Computed values

| crystal | space group | case | method | remark | γ$_{surf}$ [J m-2] | observed |
|---|---|---|---|---|---|---|
| orthorhombic SnPb$_2$Se$_2$Te (0 1 0) | Imm2 | film 6.2 angstroms in thickness | AM05 | doubtful: it includes the strain energy of another functional's geometry | 0.14 | - |
| TiMoN | Imma | (110) surface, 5.9 Å film | PBEsol | - | 2.87 | - |
| trigonal WTiC (11-20) | P3m1 | film 4.5 angstroms in thickness | PBEsol | - | 3.52 | - |
| AlB2-type TiB$_2$ (11-20) | - | film 7.5 angstroms in thickness | PBEsol | - | 4.41 | - |
| Ag2CuSn | Pmn21 | (100) surface, 9.2 Å film | optB88-vdW | doubtful: it includes the strain energy of another functional's geometry | 0.81 | - |
| hcp Hf (10-10) | - | film 16.4 angstroms in thickness | rev-vdW-DF2 | doubtful: it includes the strain energy of another functional's geometry | 2.11 | - |
| ferroelectric TaLiO$_3$ (11-20) | R3c | film 7.8 angstroms in thickness | MACE-MPA-0+D3(BJ) (machine-learned potential) | - | 1.59 | - |
| tetragonal Cu$_2$Co (0 0 1) | I4/mmm | film 16.5 angstroms in thickness | EAM (force field) | - | 1.47 | - |
| tetragonal BiSi$_2$NbO$_8$ (1 0 0) | I-4m2 | film 10.2 angstroms in thickness | PBEsol | - | 0.47 | - |
| monoclinic In$_2$Cu$_3$ScO$_6$ (0 1 0) | C2/m | film 4.9 angstroms in thickness | PBEsol | - | 1.02 | - |
| orthorhombic MoW (0 1 0) | Cmmm | film 11.1 angstroms in thickness | PET-OMAD-S (machine-learned potential) | - | 3.25 | - |
| alpha-Fe (0 0 1) | - | film 7.1 angstroms in thickness | PBE | - | 2.50 | Fe (Im-3m): mean surface energy = 1.95 J/m² (in ultra high vacuum or helium) |
| tetragonal GaLiO$_2$ (1 1 0) | P4/mmm | film 8.5 angstroms in thickness | PBE | - | 0.18 | - |
| TaW | Cmmm | (100) surface, 6.5 Å film | r2SCAN | doubtful: it includes the strain energy of another functional's geometry | 3.77 | - |
| TaNbSb2 | Imm2 | (010) surface, 7.5 Å film | PET-OMat-S+D3(BJ) (machine-learned potential) | - | 2.18 | - |
| HfV3 | Cmmm | (010) surface, 9.2 Å film | PET-OMAD-S (machine-learned potential) | - | 1.69 | - |
| tetragonal Ag$_2$NaSbS$_4$ (1 0 0) | I-42m | film 15.2 angstroms in thickness | PET-OMAD-S (machine-learned potential) | - | 0.31 | - |
| zinc-blende BeS | F-43m | (110) surface, 5.2 Å film | PBE | - | 0.66 | - |
| orthorhombic CoW$_2$B$_2$ (1 0 0) | Immm | film 7.9 angstroms in thickness | PET-OMat-S (machine-learned potential) | - | 3.93 | - |
| LaNiBN | P4/nmm | (100) surface, 7.5 Å film | PBEsol | doubtful: it includes the strain energy of another functional's geometry | 1.91 | - |
| CuPt-ordered AlGaAs$_2$ (11-20) | - | film 8.1 angstroms in thickness | MACE-MPA-0 (machine-learned potential) | - | 0.61 | - |
| hexagonal close-packed Zr (0001) | - | film 15.4 angstroms in thickness | PBEsol | - | 1.77 | Zr (α (hcp), P63/mmc): mean surface energy = 1.9 J/m² |
| monoclinic FeNi (0 0 1) | C2/m | film 4.3 angstroms in thickness | PBEsol | - | 2.75 | - |
| chalcopyrite ZnGeP$_2$ (1 1 0) | I-42d | film 9.7 angstroms in thickness | SevenNet-0 (machine-learned potential) | - | 0.60 | - |
| TiGeO4 | I41/a | (001) surface, 5.1 Å film | SevenNet-0 (machine-learned potential) | doubtful: the cells may differ in a second way, such as a distortion that only some of them made, so their differences needn't come from the stated change | 0.28 | - |
| orthorhombic Cu$_3$Ni (1 1 0) | Pmmm | film 8.3 angstroms in thickness | PBE | - | 1.48 | - |
| InAlN2 | P3m1 | (11-20) surface, 10.0 Å film | PBE | - | 1.29 | - |
| RuB2 | Pmmn | (100) surface, 7.1 Å film | optB88-vdW | doubtful: it includes the strain energy of another functional's geometry | 2.78 | - |
| cubic ZrN (1 1 0) | - | film 9.8 angstroms in thickness | PBE | - | 2.51 | - |
| rhombohedral SnGeSeTe (11-20) | R3m | film 6.3 angstroms in thickness | optB88-vdW | doubtful: it includes the strain energy of another functional's geometry | 0.50 | - |
| monoclinic TaAsP (0 0 1) | P2/m | film 20.0 angstroms in thickness | PBE | - | 2.15 | - |
| alpha-PbF2 | Pnma | (010) surface, 3.9 Å film | PBE | - | 0.19 | - |